DFT results

Calculations on a surface Hf atom (bonded to 6 O; 0.9 Å below the adsorbate-free surface's top heavy atom) beside reacted MeOH (split into CH3O (on Hf) and H (on O)) on clean monoclinic HfO2(001) surface (at a coverage of 0.95/nm²) with r²SCAN on r²SCAN+rVV10 geometries (remark: the surface is metastable, as it has a lower form; other products may be lower) yield a ground-state QTAIM charge of Hf of 2.65 e and a Bader charge on core-ionised Hf, counting the hole's positive charge of 2.79 e.